Calculated properties

a free-standing (-111) film of 6 cation layers cut from monoclinic (P21/c) HfO2, with 2 H2O taken up on each face, doped with 1 Si for Hf per 44 Å² cell, dopants in the middle layers
functional: r2SCAN+rVV10
remark: not checked against measurements
solution energy with α-cristobalite consumed and monoclinic HfO2 released: 2.135 eV per Si

substrate-free ZrO2 film 6 cation layers thick, cut parallel to the (001) plane of the monoclinic P21/c crystal, 2×1, bare, 1 Si for Zr per cell (54 Å²), dopants in the topmost cation layer
functional: one-shot HSE06 on r2SCAN+rVV10 orbitals and geometries
remark: not checked against measurements
solution energy with α-cristobalite consumed and monoclinic ZrO2 released: -0.639 eV per Si